MoO2Cl2 adsorbed on a full inhibitor layer of methanethiol (bound by MeSH + OH* → CH3S* + H2O; 4.5 per nm²) on amorphous Al2O3 with 7.2 OH per nm² (1.11 nm² cell, gas at 10 Pa) was studied in transition-state theory on r²SCAN+rVV10 (remark: not checked against measurements; one patch of a glass that a learned potential made; the slab has a lower form; with estimated vibrations), where its log10 of the equilibrium fractional coverage by the intact molecule, ignoring reactions (400 °C) equals -5.7.

Zr in place of Hf at the 180° domain wall on (010) in polar orthorhombic (Pca21) HfO2 (with the tetragonal pattern kept and the polar layers in register, at +1% biaxial strain across the polar axis, charge 0, defect at (0, 0, 0) of the non-polar parent's cell, one defect per 53 Å² of wall, wall moving with oxygen staying in its cation tetrahedron) was studied in PBEsol on r²SCAN+rVV10 geometries (remark: not checked against measurements), where its barrier for the wall to step through the defect (easier direction) equals 0.244 eV, its barrier for the wall to step through the defect (harder direction) equals 0.267 eV, its highest overall climb for the wall to pass the defect (easier direction) equals 0.310 eV, its highest overall climb for the wall to pass the defect (harder direction) equals 0.311 eV and its barrier for the same area of wall without the defect equals 0.288 eV.